- ordered Sr₀.₅Ca₁.₅CuO₃ (space group Cm): HSE computed band gap 3.21 eV
- CeSc₃(BO₃)₄ (cerium scandium borate) (space group R32): HSE computed least direct gap 4.79 eV
- FSe₂SnSr (space group P4/nmm): r²SCAN plasma frequency 3.79 eV, rms Fermi velocity 9.66 ×10⁵ m/s, resistivity times mean free path 33.1 ×10⁻¹⁶ Ω m², lowest plasma frequency 0.08 eV, highest plasma frequency 4.65 eV, resistivity times mean free path along best axis 22.0 ×10⁻¹⁶ Ω m²
- Ga₂MgSe₂Te₂ (space group C2): r²SCAN+rVV10 shifted to the HSE06 gap refractive index at long wavelengths 2.64, electronic permittivity 6.97, refractive index at 589 nm 2.92, birefringence at long wavelengths 0.049, birefringence at 589 nm 0.097, onset of direct absorption at 1 per μm 2.61 eV
- Au₃Ca₂Ga (space group Cm): r²SCAN elastic constant (C11) 95.3 GPa, elastic constant (C12) 71.8 GPa, elastic constant (C13) 50.7 GPa, elastic constant (C22) 115 GPa, elastic constant (C23) 67.9 GPa, elastic constant (C33) 89.8 GPa
- CrFr₂S₄V (space group Fddd): r²SCAN+rVV10 nearest neighbours (V–S) 2.23 Å, nearest neighbours (Cr–S) 2.29 Å, nearest neighbours (Fr–S) 3.64 Å
- RuScZnZr (space group P4mm): r²SCAN (remark: metallic, and in good metals electrons carry most of the heat) bulk over shear modulus 2.01, longitudinal sound speed 5.32 km/s, transverse sound speed 2.91 km/s, mean sound speed 3.24 km/s, Debye temperature 370 K, minimum lattice thermal conductivity 0.91 W/(m K)
- Ca₅Mn₅O₂₄Sr₃Ti₃ (space group P1): r²SCAN+U volume 10.9 Å³ per atom